{"formula": "Hf3ZrFe4", "sg": "I4/mmm, #139", "case": "I4/mmm order with 50% unlike pairs", "xc": "PBEsol", "average volume per atom [Å³ per atom]": 14.9}
{"formula": "CuInSn2O6", "sg": "R3, #146", "case": "-2% uniaxial strain along [11-20]", "xc": "vdW-DF-cx", "average volume per atom [Å³ per atom]": 12.6}
{"formula": "HfTi5Sn4", "sg": "P4/m, #83", "xc": "PBEsol", "average volume per atom [Å³ per atom]": 19.2}
{"formula": "HfCrN", "sg": "P4/nmm, #129", "case": "+2% uniaxial strain along [001]", "xc": "HSE06", "average volume per atom [Å³ per atom]": 11.9}
{"formula": "Co2Ru4Ni6Cu3", "sg": "C2/m", "case": "-0.75% uniaxial strain along [010]", "xc": "HSE06", "remark": "doubtful: the run may have ended in a false, metastable or unconverged electronic or spin state", "average volume per atom [Å³ per atom]": 12.2}
{"formula": "N2S7", "sg": "P-1, #2", "xc": "r²SCAN+D3(BJ)", "average volume per atom [Å³ per atom]": 21.1}
{"formula": "LuPt2Ge2", "sg": "I4/mmm, #139", "xc": "PBEsol", "average volume per atom [Å³ per atom]": 17.9}
{"formula": "hexagonal Ta2N", "sg": "P-31m, #162", "case": "-2.4% uniaxial strain along [1-100]", "xc": "optPBE-vdW", "average volume per atom [Å³ per atom]": 13.5}